crystal	space group	case	method	remark	E_surf [J m-2]
tetragonal InSn	P4/mmm	(211) surface plane	r2SCAN+rVV10	perhaps lowered by a distortion	0.39
CuSb2	Fm-3m	(311) surface	r2SCAN+rVV10	-	0.41